| Compound | Space group | Functional | Remark | Energy of mixing from Ag and Au in the Fm-3m structure [meV/atom] |
|---|---|---|---|---|
| AgAu | P4/mmm | WC | doubtful: it includes the strain energy of another functional's geometry | -62.77 |